DFT results

[r2SCAN+rVV10] freestanding (101)-oriented HfO2 thin film 6 cation layers thick, cut from the ferroelectric orthorhombic Pca2_1 phase, polar axis c, with 3 H2O taken up on each face and 1 × (H⁺ taken off on the positive face and H⁺ added on the negative face) per 36 Å² cell (remark: not checked against measurements; sensitive to the arrangement of H; the k-mesh can miss a band edge): ionisation energy (polarization's positive face) = 5.46 eV, ionisation energy (polarization's negative face) = 5.65 eV, electron affinity (polarization's positive face) = 0.91 eV, electron affinity (polarization's negative face) = 1.10 eV, calculated band gap (counting any surface states) = 4.5 eV
[HSE06 on r2SCAN+rVV10 geometries] freestanding (101)-oriented Hf0.5Zr0.5O2 thin film 8 cation layers thick, cut from the ferroelectric orthorhombic Pca2_1 phase, polar axis c, Hf and Zr in alternate planes, in-plane lattice relaxed, with areas as cut, with 1 × (OH⁻ added on the positive face and H⁺ added on the negative face) per 37 Å² cell (remark: not checked against measurements; sensitive to the arrangement of H; the k-mesh can miss a band edge): ionisation energy (polarization's positive face) = 6.97 eV, ionisation energy (polarization's negative face) = 6.96 eV, electron affinity (polarization's positive face) = 1.46 eV, electron affinity (polarization's negative face) = 1.44 eV, calculated band gap (counting any surface states) = 5.5 eV
[one-shot HSE06 on r2SCAN+rVV10 orbitals and geometries] free-standing (110) slab of monoclinic (P21/c) ZrO2 with 8 cation layers, with 4 H2O taken up on each face per 39 Å² cell (remark: not checked against measurements; some molecules are loosely bound and turn easily; sensitive to the arrangement of H; the k-mesh can miss a band edge): ionisation energy (mean of both faces) = 7.56 eV, electron affinity (mean of both faces) = 2.06 eV, calculated band gap (counting any surface states) = 5.5 eV